Relaxed structures from a DFT study of Y on Al's site at the threading screw (c-type) dislocation in AlN (P63mc)

They can include metastable forms and reference structures, such as a clean host or a free molecule. Learned potentials proposed many of the starting structures, and made any amorphous part.

The defect in the dipole's cell (Al335N336Y), relaxed in r2SCAN:
672
Lattice="17.0646 -18.8737 2.4891 20.2065 18.8737 -2.4891 0 0 9.9566" pbc="T T T"
N 26.643 11.68 -1.416
N 17.378 11.671 -1.34
N 15.845 14.33 -1.342
N 20.457 11.693 -1.211
N 23.551 11.695 -1.237
N 18.908 14.407 -1.113
N 22.005 14.404 -1.056
Al 14.233 9.879 -1.026
Al 26.671 9.879 -0.87
Al 15.801 7.218 -0.825
Al 17.352 9.883 -0.771
Al 15.799 12.543 -0.842
N 20.448 17.111 -0.808
Al 25.113 7.194 -0.738
Al 20.451 9.889 -0.656
Al 23.558 9.89 -0.689
Al 25.117 12.578 -0.676
Al 17.346 4.502 -0.554
Al 18.899 7.19 -0.647
Al 22.005 7.192 -0.618
Al 18.897 12.587 -0.633
Al 22.005 12.586 -0.578
Al 20.451 4.497 -0.461
Al 23.567 4.495 -0.51
Al 17.336 15.28 -0.538
Al 20.449 15.28 -0.401
Al 18.903 1.808 -0.226
Al 22.017 1.808 -0.211
N 4.916 4.505 -0.111
N 31.219 1.898 0.005
Al 23.53 -0.882 0.118
Al 1.798 0.884 0.082
Al 4.896 0.881 0.086
Al 35.955 0.883 0.124
N 7.98 4.611 0.094
Al 14.118 -0.923 0.201
Al 7.938 0.924 0.248
Al 32.765 0.94 0.249
N 9.333 2.071 0.172
N 32.854 4.539 0.232
N 27.952 -2.102 0.349
Al 26.569 -0.906 0.333
N 9.598 7.201 0.4
Al 15.769 -3.578 0.498
Al 25.089 -3.598 0.536
Al 6.454 3.593 0.478
N 11.155 9.883 0.542
N 11.066 -4.501 0.603
N 11.158 4.499 0.587
N 29.79 -4.53 0.668
Al 29.677 -1.421 0.745
Al 11.063 1.496 0.672
N 29.72 4.503 0.698
Al 12.666 -3.527 0.827
Al 7.979 6.345 0.806
N 12.709 7.198 0.758
Al 26.601 -6.359 0.895
Al 31.328 3.542 0.911
Al 9.447 3.768 0.881
N 28.192 7.188 0.892
N 14.26 9.889 0.875
Al 28.091 -3.808 0.992
N 12.872 1.958 1.039
N 26.634 9.874 1.03
N 7.977 -4.488 1.056
N 31.473 -1.934 1.063
N 14.28 4.55 1.097
N 26.619 4.481 1.143
N 15.817 7.205 1.075
N 17.363 9.894 1.128
N 15.813 12.587 1.055
Al 11.131 -6.284 1.182
N 9.56 -1.738 1.221
Al 11.118 6.299 1.165
N 25.083 7.186 1.158
N 20.449 9.895 1.245
N 23.541 9.895 1.211
N 25.091 12.594 1.226
Al 9.574 -8.99 1.324
Al 29.747 -6.318 1.27
N 4.9 -4.477 1.344
N 28.236 1.706 1.303
N 17.344 4.471 1.345
Al 29.783 6.276 1.295
N 18.9 7.181 1.253
N 21.992 7.185 1.284
Al 12.673 8.991 1.315
N 18.905 12.607 1.267
N 21.997 12.602 1.321
N 20.44 4.473 1.44
N 23.538 4.476 1.392
N 17.356 15.315 1.358
Al 9.563 -3.62 1.512
N 6.427 -1.777 1.526
Al 28.222 8.978 1.473
Al 14.228 11.679 1.465
N 20.451 15.306 1.498
Al 8.016 -6.302 1.553
Al 31.332 -3.66 1.584
N 34.401 -1.741 1.599
N 15.767 1.746 1.582
N 25.066 1.776 1.586
Al 28.21 3.587 1.571
Al 12.703 3.678 1.558
Al 14.236 6.34 1.574
Al 26.663 6.294 1.648
Al 15.789 9.001 1.618
N 3.347 -1.77 1.663
N 18.877 1.768 1.675
N 21.982 1.77 1.689
Al 25.104 8.983 1.722
Al 26.652 11.649 1.667
Al 17.343 11.683 1.74
Al 15.787 14.366 1.721
Al 17.334 6.294 1.813
Al 18.894 8.987 1.798
Al 21.999 8.99 1.835
Al 23.553 11.684 1.841
Al 6.466 -3.611 1.914
Al 15.771 3.604 1.916
Al 20.443 6.292 1.915
Al 23.551 6.295 1.867
Al 20.445 11.688 1.866
N 17.301 -0.931 1.995
N 20.421 -0.924 1.987
N 23.52 -0.933 2.022
N 1.797 0.926 1.983
N 4.9 0.929 1.992
N 35.948 0.937 2.021
Al 25.104 3.61 1.975
Al 18.885 14.386 1.963
Al 21.999 14.38 2.021
Al 3.355 -3.6 2.071
N 14.094 -0.978 2.121
N 7.945 0.938 2.113
Al 18.881 3.6 2.079
Al 21.991 3.601 2.097
Al 7.88 -0.888 2.222
N 26.551 -0.935 2.196
Al 32.784 -0.924 2.201
Al 10.668 -0.72 2.203
Al 14.134 0.944 2.19
N 32.745 0.997 2.175
N 18.872 -14.374 2.328
N 18.872 -3.61 2.264
N 21.986 -3.613 2.285
Al 4.89 -0.912 2.332
Al 17.313 0.909 2.34
Al 26.529 0.896 2.28
Al 20.442 17.071 2.267
N 15.753 -14.365 2.422
N 20.431 -6.294 2.443
N 15.752 -3.617 2.393
N 25.099 -3.627 2.44
Al 1.795 -0.909 2.368
Al 35.951 -0.905 2.358
Al 29.302 0.734 2.381
Al 20.426 0.91 2.375
Al 23.523 0.909 2.367
N 10.973 0.997 2.434
N 6.473 3.619 2.384
N 17.321 -11.682 2.514
N 20.429 -11.678 2.484
N 18.878 -8.986 2.521
N 17.322 -6.295 2.496
N 23.544 -6.306 2.541
N 29.596 -0.985 2.532
N 23.523 -11.65 2.604
N 15.773 -8.993 2.636
N 21.982 -8.979 2.555
N 14.213 -11.66 2.697
N 25.099 -9.002 2.736
N 14.209 -6.336 2.695
N 12.637 -3.681 2.732
Al 15.74 -1.767 2.732
Al 18.866 -1.78 2.67
Al 21.969 -1.782 2.69
Al 3.351 1.781 2.67
N 9.552 3.694 2.74
N 8.024 6.323 2.706
N 26.645 -6.335 2.794
N 28.186 -3.718 2.844
Al 25.039 -1.791 2.817
Al 6.433 1.783 2.772
Al 34.395 1.775 2.778
N 31.293 3.688 2.815
Al 17.321 -15.293 2.87
Al 20.422 -15.297 2.851
N 12.643 -8.988 2.891
Al 20.427 -4.478 2.919
Al 14.221 -15.289 3.046
Al 18.879 -12.596 3.031
N 11.076 -11.674 3.002
Al 17.328 -4.476 2.971
Al 23.526 -4.489 3.007
Al 9.49 1.848 3.043
Al 4.908 4.483 2.965
Al 15.78 -12.59 3.136
Al 21.971 -12.59 3.078
Al 17.337 -9.894 3.146
Al 20.428 -9.888 3.109
Al 18.882 -7.182 3.074
Al 21.974 -7.179 3.102
N 11.083 -6.302 3.083
Al 28.113 -1.861 3.101
N 11.158 6.275 3.066
Al 23.513 -9.875 3.224
N 9.534 -8.99 3.223
Al 15.793 -7.199 3.198
N 29.782 -6.295 3.169
Al 14.242 -4.536 3.18
Al 7.976 4.52 3.225
Al 32.905 4.548 3.247
N 29.735 6.287 3.206
N 12.709 8.97 3.215
Al 14.236 -9.879 3.33
Al 25.066 -7.207 3.282
Al 26.595 -4.535 3.302
Al 12.724 -1.958 3.318
Al 12.681 -12.565 3.385
N 9.422 -3.726 3.381
Al 31.393 1.969 3.407
N 28.191 8.985 3.374
N 14.263 11.672 3.363
Al 26.632 -9.883 3.474
Al 12.679 -7.199 3.481
N 7.956 -6.331 3.454
N 31.328 -3.561 3.491
N 12.67 3.521 3.455
N 28.061 3.703 3.459
N 14.25 6.27 3.468
N 26.605 6.33 3.548
Al 9.565 7.189 3.471
N 15.809 8.975 3.515
Al 11.123 -9.895 3.629
Al 28.187 -7.196 3.584
N 25.079 8.996 3.622
Al 11.123 9.883 3.622
N 17.368 11.676 3.636
N 26.634 11.668 3.569
N 15.836 14.366 3.606
Al 11.099 -4.513 3.668
Al 11.073 4.494 3.684
Al 29.744 4.485 3.747
N 17.348 6.268 3.712
N 18.906 8.975 3.697
N 21.995 8.986 3.736
N 23.546 11.701 3.741
Al 9.566 -7.209 3.841
Al 29.721 -4.508 3.757
N 6.427 -3.578 3.824
N 10.961 -1.375 3.8
N 15.785 3.561 3.806
N 20.443 6.274 3.815
N 23.531 6.281 3.77
Al 12.663 7.187 3.847
N 20.454 11.694 3.767
N 25.062 3.578 3.886
N 18.906 14.403 3.865
N 22.005 14.407 3.923
N 3.338 -3.573 3.97
N 29.614 1.382 4
N 18.883 3.572 3.977
N 21.976 3.574 3.997
Al 28.215 7.197 3.958
Al 14.226 9.881 3.952
N 7.901 -0.87 4.069
N 32.831 -0.843 4.115
N 14.124 0.864 4.104
N 26.513 0.856 4.137
Al 26.661 9.875 4.113
Al 15.791 12.567 4.125
Al 7.965 -4.596 4.172
Al 9.284 -2.057 4.205
N 4.879 -0.878 4.232
N 17.306 0.876 4.232
Al 14.197 4.485 4.15
Al 26.605 4.588 4.244
Al 15.776 7.189 4.152
Al 25.087 7.22 4.24
Al 17.34 9.881 4.205
N 20.458 17.111 4.168
Al 31.291 -1.846 4.303
N 1.793 -0.878 4.267
N 35.961 -0.868 4.253
N 20.419 0.88 4.274
N 23.502 0.875 4.267
Al 12.457 1.763 4.26
Al 27.894 2.035 4.305
Al 18.884 7.188 4.329
Al 20.444 9.89 4.322
Al 23.549 9.899 4.289
Al 18.893 12.585 4.346
Al 25.115 12.581 4.303
Al 4.898 -4.504 4.422
Al 17.312 4.493 4.421
Al 21.99 7.197 4.362
Al 22.002 12.589 4.4
Al 17.338 15.278 4.441
Al 20.428 4.499 4.517
Al 23.531 4.507 4.469
N 15.804 -1.824 4.627
N 18.89 -1.81 4.569
N 21.994 -1.812 4.592
Al 34.374 -1.793 4.646
N 3.383 1.809 4.57
Al 15.705 1.802 4.601
Al 20.451 15.28 4.576
Al 3.343 -1.808 4.748
Al 6.429 -1.81 4.662
N 25.095 -1.826 4.719
N 6.518 1.806 4.673
Al 18.857 1.808 4.745
Al 25.043 1.816 4.715
N 34.469 1.843 4.672
N 17.318 -15.258 4.77
N 20.428 -15.263 4.752
N 20.44 -4.498 4.82
Al 21.966 1.81 4.77
N 14.205 -15.248 4.94
N 18.881 -12.576 4.931
N 17.332 -4.504 4.871
N 23.555 -4.508 4.91
N 9.7 1.852 4.901
N 4.943 4.497 4.867
N 15.767 -12.568 5.035
N 21.987 -12.573 4.979
N 17.333 -9.891 5.046
N 20.437 -9.883 5.01
N 18.886 -7.192 4.975
N 21.994 -7.189 5.003
N 28.223 -1.864 4.969
N 23.541 -9.88 5.123
N 15.791 -7.221 5.096
N 14.266 -4.613 5.076
Al 17.345 -0.882 5.068
Al 20.436 -0.882 5.067
Al 23.532 -0.877 5.115
Al 1.823 0.885 5.061
Al 4.935 0.878 5.075
Al 36.006 0.888 5.095
N 8.059 4.511 5.116
N 32.964 4.667 5.138
Al 17.311 -17.089 5.171
N 14.215 -9.867 5.227
N 25.102 -7.212 5.179
N 26.655 -4.539 5.191
N 12.911 -2.074 5.152
Al 14.304 -0.927 5.228
Al 26.657 -0.91 5.197
Al 8.128 0.919 5.177
N 31.617 2.159 5.227
N 12.657 -12.523 5.273
Al 18.889 -3.577 5.344
Al 32.974 0.967 5.3
Al 18.878 -14.394 5.406
N 26.667 -9.893 5.373
N 12.649 -7.204 5.384
Al 21.988 -3.58 5.362
N 9.611 7.189 5.369
Al 15.782 -14.389 5.501
N 11.09 -9.891 5.532
N 28.23 -7.208 5.482
Al 20.435 -6.276 5.522
Al 15.792 -3.594 5.46
Al 25.08 -3.589 5.531
Al 6.479 3.576 5.473
N 11.156 9.875 5.521
Al 17.339 -11.692 5.592
Al 20.429 -11.688 5.562
Al 18.887 -8.984 5.599
Al 21.977 -8.978 5.636
Al 17.343 -6.283 5.57
Al 23.534 -6.285 5.623
N 11.087 -4.503 5.568
N 29.79 -4.505 5.649
N 11.179 4.496 5.578
Al 23.514 -11.675 5.692
Al 15.801 -8.996 5.715
N 9.537 -7.202 5.742
Al 11.181 -1.501 5.652
N 29.741 4.414 5.669
N 12.705 7.185 5.744
Al 14.244 -11.664 5.767
Al 25.078 -8.996 5.815
Al 14.268 -6.347 5.788
Al 29.843 1.919 5.815
Al 9.581 3.523 5.802
Al 8.019 6.289 5.777
Al 26.63 -6.313 5.866
Al 12.798 -3.771 5.862
Al 28.163 -3.57 5.857
N 28.192 7.19 5.86
N 14.261 9.877 5.851
Al 12.679 -8.995 5.968
N 9.371 -1.962 6.018
Al 31.543 3.841 5.963
N 14.267 4.482 6.032
N 15.809 7.185 6.047
N 26.646 9.895 6.013
N 15.835 12.556 6.025
Al 11.127 -11.685 6.09
Al 11.128 -6.302 6.148
N 7.964 -4.553 6.077
N 27.923 1.989 6.109
N 25.07 7.219 6.14
N 17.365 9.878 6.103
Al 29.735 -6.29 6.25
N 31.365 -1.794 6.193
N 12.683 1.733 6.199
N 26.574 4.575 6.152
Al 11.115 6.279 6.156
N 18.9 7.178 6.23
N 20.451 9.895 6.223
N 23.54 9.908 6.19
N 18.913 12.6 6.247
N 25.104 12.606 6.202
Al 9.573 -8.995 6.3
N 4.898 -4.47 6.323
N 17.343 4.475 6.323
Al 29.779 6.274 6.259
N 21.99 7.189 6.262
Al 12.676 8.981 6.293
N 22.004 12.606 6.3
N 17.375 15.304 6.347
N 20.44 4.474 6.418
N 23.526 4.481 6.369
Al 14.239 11.666 6.434
Al 9.541 -3.681 6.538
Al 31.316 -3.626 6.545
N 34.429 -1.757 6.546
N 15.815 1.773 6.505
Al 12.681 3.614 6.488
Al 14.23 6.296 6.527
Al 28.231 8.988 6.451
N 20.465 15.306 6.475
Al 8.009 -6.342 6.556
N 3.363 -1.766 6.649
N 6.475 -1.748 6.559
N 18.892 1.77 6.647
N 25.073 1.76 6.612
Al 15.788 8.985 6.59
Al 26.676 11.683 6.645
Y 29.507 -0.701 6.656
N 21.99 1.769 6.672
Al 28.108 3.701 6.674
Al 26.645 6.356 6.653
Al 25.105 9.009 6.705
Al 17.355 11.663 6.716
Al 15.827 14.315 6.712
Al 17.335 6.294 6.791
Al 23.549 6.302 6.847
Al 18.897 8.982 6.775
Al 22.002 8.994 6.814
Al 20.453 11.687 6.845
Al 23.562 11.694 6.819
Al 6.472 -3.605 6.894
Al 15.776 3.608 6.893
Al 20.444 6.292 6.894
Al 18.903 14.38 6.942
N 17.346 -0.93 6.974
N 20.451 -0.923 6.968
N 23.575 -0.927 7.012
N 1.823 0.927 6.962
N 4.944 0.93 6.97
N 35.991 0.939 6.998
Al 25.089 3.618 6.958
Al 22.012 14.383 6.999
N 17.339 -17.056 7.07
Al 3.358 -3.597 7.053
N 14.3 -0.942 7.093
N 26.802 -0.946 7.14
N 8.152 0.975 7.098
N 32.939 0.954 7.149
Al 18.885 3.601 7.054
Al 21.991 3.602 7.079
N 18.889 -3.609 7.244
Al 8.108 -0.947 7.167
Al 32.903 -0.89 7.214
Al 11.574 0.715 7.181
Al 14.362 0.885 7.202
Al 20.462 17.072 7.246
N 18.892 -14.372 7.306
N 22.002 -3.612 7.262
Al 1.809 -0.908 7.348
Al 4.927 -0.91 7.315
Al 35.969 -0.903 7.336
Al 17.351 0.911 7.315
Al 26.682 0.974 7.254
N 15.791 -14.351 7.399
N 20.44 -6.295 7.422
N 15.775 -3.62 7.366
N 25.121 -3.613 7.426
N 11.271 -1.001 7.413
Al 20.442 0.911 7.356
Al 23.544 0.913 7.362
N 6.495 3.615 7.368
N 17.337 -11.675 7.492
N 20.443 -11.681 7.463
N 18.887 -8.986 7.499
N 21.994 -8.986 7.535
N 17.332 -6.296 7.471
N 23.554 -6.3 7.523
N 23.549 -11.681 7.588
N 15.785 -8.979 7.614
N 29.842 1.269 7.561
Al 3.377 1.781 7.645
N 14.245 -11.619 7.666
N 25.104 -9.009 7.712
N 14.225 -6.324 7.688
N 12.694 -3.697 7.721
Al 18.895 -1.78 7.653
Al 22.004 -1.782 7.667
Al 6.505 1.765 7.707
N 9.61 3.676 7.708
N 8.037 6.332 7.669
Al 20.441 -15.297 7.829
N 26.657 -6.35 7.757
N 28.222 -3.692 7.781
Al 15.812 -1.785 7.753
Al 25.147 -1.76 7.756
Al 34.457 1.789 7.795
N 31.392 3.755 7.81
Al 17.345 -15.291 7.85
N 12.646 -8.982 7.869
Al 17.343 -4.48 7.946
Al 20.44 -4.478 7.898
Al 4.92 4.476 7.947
Al 14.263 -15.262 8.001
Al 18.89 -12.595 8.01
N 11.089 -11.677 7.995
N 11.087 -6.278 8.049
Al 23.541 -4.478 7.991
Al 12.753 -1.852 8.025
Al 15.797 -12.576 8.11
Al 21.984 -12.599 8.06
Al 17.345 -9.889 8.126
Al 20.435 -9.89 8.088
Al 18.89 -7.182 8.053
Al 21.983 -7.182 8.08
Al 31.422 1.888 8.113
N 11.163 6.295 8.057
Al 23.525 -9.894 8.201
N 9.538 -8.974 8.201
Al 15.805 -7.191 8.184
N 29.781 -6.311 8.151
Al 26.616 -4.554 8.232
Al 14.271 -4.521 8.207
Al 8.004 4.532 8.154
N 29.746 6.285 8.152
N 12.713 8.978 8.193
Al 14.251 -9.854 8.31
Al 25.073 -7.212 8.254
Al 9.519 1.954 8.295
Al 32.957 4.555 8.303
N 14.273 11.662 8.335
Al 12.739 -12.494 8.374
N 31.416 -3.689 8.42
N 9.574 -3.525 8.436
N 12.824 3.72 8.358
N 14.291 6.324 8.429
N 28.197 8.977 8.351
Al 26.635 -9.897 8.45
Al 12.682 -7.189 8.455
N 7.997 -6.274 8.45
Al 28.147 -2.046 8.52
N 28.212 3.57 8.538
N 26.643 6.285 8.546
Al 9.567 7.191 8.455
N 15.823 8.989 8.491
Al 11.124 -9.884 8.611
Al 28.188 -7.206 8.566
Al 11.146 4.507 8.644
N 25.092 8.985 8.603
Al 11.123 9.875 8.601
Al 11.171 -4.497 8.666
Al 29.777 -4.528 8.726
N 17.363 6.275 8.693
N 23.546 6.273 8.746
N 18.914 8.974 8.676
N 22.002 8.983 8.714
Al 9.583 -7.191 8.831
N 6.458 -3.563 8.785
N 29.809 -1.253 8.8
N 11.283 1.371 8.778
N 15.819 3.574 8.803
N 25.101 3.57 8.847
Al 29.833 4.503 8.757
N 20.455 6.272 8.794
Al 12.68 7.2 8.814
Al 28.235 7.186 8.949
N 3.357 -3.571 8.951
N 14.344 0.867 9.049
N 18.908 3.572 8.953
N 22.002 3.572 8.977
Al 8.046 -4.488 9.13
N 8.116 -0.867 9.082
N 32.941 -0.856 9.076
Al 14.28 4.591 9.149
Al 31.48 -1.959 9.168
Al 9.78 -1.767 9.239
N 1.814 -0.878 9.246
N 4.933 -0.877 9.208
N 35.986 -0.871 9.235
N 17.368 0.877 9.214
N 26.779 0.883 9.156
Al 28.567 1.733 9.187
Al 12.96 2.052 9.183
Al 26.685 4.495 9.221
N 20.458 0.88 9.254
N 23.579 0.88 9.252
Al 4.928 -4.492 9.398
N 3.351 1.81 9.544
Al 6.533 -1.803 9.578
N 18.87 -1.807 9.553
N 21.986 -1.811 9.565
N 6.439 1.822 9.603
Al 15.815 1.808 9.643
Al 25.188 1.807 9.64
N 20.442 -15.263 9.729
Al 3.377 -1.805 9.718
N 15.73 -1.808 9.654
N 25.089 -1.82 9.653
Al 34.416 -1.796 9.653
N 34.377 1.821 9.697
N 17.334 -15.257 9.751
N 17.311 -4.494 9.849
N 20.433 -4.495 9.798
N 14.229 -15.241 9.906
N 18.884 -12.574 9.91
N 23.549 -4.506 9.89
N 12.548 -1.856 9.882
N 15.775 -12.56 10.011
N 21.992 -12.579 9.96
N 17.328 -9.88 10.026
N 20.435 -9.883 9.988
N 18.877 -7.186 9.954
N 21.987 -7.189 9.98
Al 20.429 -0.883 10.044
N 23.536 -9.886 10.097
N 15.768 -7.189 10.081
N 26.616 -4.626 10.129
N 14.189 -4.513 10.098
Al 17.313 -0.88 10.057
Al 17.335 -17.089 10.154
N 14.216 -9.857 10.208
N 25.085 -7.236 10.152
N 12.686 -12.52 10.271
Al 18.877 -3.575 10.322
Al 21.983 -3.578 10.342
Al 18.888 -14.393 10.385
N 26.665 -9.895 10.352
N 12.636 -7.192 10.352
Al 15.795 -14.382 10.475
Al 20.432 -11.688 10.54
N 11.093 -9.882 10.507
N 28.223 -7.218 10.469
Al 20.43 -6.274 10.5
Al 17.342 -11.685 10.571
Al 18.885 -8.979 10.578
Al 21.976 -8.979 10.611
Al 17.333 -6.273 10.553
Al 23.528 -6.288 10.596
Al 23.518 -11.679 10.661
Al 15.795 -8.975 10.696
N 9.541 -7.194 10.728
Al 14.259 -11.652 10.759
Al 25.07 -9.009 10.792
Al 14.229 -6.291 10.76
Al 12.679 -8.981 10.946
Al 11.133 -11.678 11.058
N 17.303 -17.061 12.055
